compound	system	theory	remark	transition level above valence band of amorphous InGaZnO4 (+2/0) [eV]
oxygen vacancy near the a-SiO2/a-InGaZnO4 interface (model 2)	site in the amorphous InGaZnO4 film, 4.4 Å off interface 2, bonds to 1 gallium, 1 indium and 1 zinc	TASK	one site in one model; the glass itself may hold the carrier; the defect moves or rebonds away from this site; not converged with the cell's size; a lower structure may be missing; the same calculation in HSE06 missed its lab check	2.39